Computed values

HSE06+D3 run on triclinic Tl₂H₂TeSe (P1̄) finished: volume per atom = 28.6 Å³ per atom
PBEsol run on rhombohedral YKTe₂ (R3̄m) finished: C44 = 20.19 GPa, maximum zone-centre vibrational frequency of the computational cell = 181.9 cm-1, Poisson's ratio from the Hill-averaged bulk and shear moduli = 0.247, longitudinal sound speed in the polycrystalline material = 3.427 km s⁻¹, polycrystalline transverse sound velocity = 1.987 km s⁻¹, Debye temperature from elastic constants = 202.0 K
HSE06 run on orthorhombic Ga₃YN₄ (Pmm2), lattice fixed to that of InGa₃N₄ finished: calculated lowest direct band-gap energy E_dir = 3.152 eV
HSE12 run on cubic Cu₃AsSe₄ (P4̄3m) finished: volume per atom = 21.6 Å³ per atom